Computed values

Compound & System & Functional & Remark & Result \\
\hline
am-InGaZnO4 & O atom (neighbours Ga at 1.94 Å (which has 6 O), Ga at 1.96 Å (5 O), Ga at 1.97 Å (5 O), Zn at 2.25 Å (4 O); 3.95 Å from the defect) at interstitial H (charge -1; as H on metal; nearest metals Ga at 1.7 Å, Zn at 1.7 Å, Ga at 3.0 Å, In at 3.3 Å and Ga at 3.4 Å) & r²SCAN ΔSCF & not checked against measurements; a learned potential made the glass; the structure isn't a minimum in HSE06; usually not the lowest form at this charge; without the cell's charged background, about 0.2 eV higher per unit of positive charge & core-level O 1s binding-energy shift (relative to its element's mean in the defect-free film) -0.01 eV \\
hydroxylated α-cristobalite SiO2(101) (single silanols, 4.9 OH/nm²) & O atom (in Cl3H2HfO3Zr; bonded to Zr and Hf) of the adsorbed product of the step Hf-O-H* + ZrCl4 → Hf-O-ZrCl3* + HCl (earlier: HfCl4 binds at O-H and loses Cl as HCl, then H2O replaces the grafted group's Cl with OH, releasing HCl (three times)), adsorption density 0.61 nm⁻² & r²SCAN ΔSCF on r²SCAN+rVV10 geometries & not checked against measurements; the product may have lower forms & core-level O 1s binding-energy shift (relative to O bonded to 2 H in gaseous H2O) -3.47 eV; initial-state part of the O 1s shift (relative to O bonded to 2 H in gaseous H2O) 0.25 eV; final-state (screening) part of the O 1s shift (relative to O bonded to 2 H in gaseous H2O) -3.72 eV \\